According to PET-MAD, on structures that it relaxed and DFT didn't, tetragonal ZrNi$_{2}$Si$_{2}$(103) (I4/mmm, tetragonal) (remark: on (103), next to Ni, Si and Zr) has a dissociative adsorption energy of N$_{2}$ with fragments on neighboring sites, relaxed and evaluated with a machine-learned potential of -1.06 eV.